Simulation summary

- PdCoK2F6 (P4/mbm): r²SCAN+U maximum local moment m_max 2.60 μB, net magnetization 0.00 T, energy change from FM to the most stable non-FM ordering -148 meV per magnetic atom